r2SCAN+rVV10 run on VSn2Se6 [P-31m] (remark: not the ground state; doubtful) finished: near-Fermi-level density of states (DOS, window half-width ≈ 0.2 eV) = 0.404 states/eV per atom